Calculations on the (110) surface plane of TiHfGe2Si2 (space group F222, #22) (6.5 Å film) with PBEsol yield a density of states within about 0.2 eV of the Fermi level of 0.450 states/eV per atom. Calculations on a sheet of ZrMo3Se3Te5 (space group Pm) (1 layer) with PBE+D3(BJ) yield a density of states within about 0.2 eV of the Fermi level of 0.517 states/eV per atom.